DFT results

r2SCAN shifted to the HSE06 gap run on CaCu2O2 (I41/amd) finished: calculated absorption onset energy minus bandgap = 0.01 eV, E_onset (direct absorption, α = 10/μm) = 3.28 eV, direct optical absorption coefficient α at λ = 589 nm = 0.00 per μm, photovoltaic efficiency limit of a 0.5 μm film from direct optical transitions = 7.6 %
r2SCAN+rVV10 shifted to the HSE06 gap run on ordered CdTe0.2S0.8 (No. 160) finished: calculated absorption onset energy minus bandgap = 0.03 eV, E_onset (direct absorption, α = 10/μm) = 3.22 eV, direct optical absorption coefficient α at λ = 589 nm = 2.2 per μm, photovoltaic efficiency limit of a 0.5 μm film from direct optical transitions = 13.1 %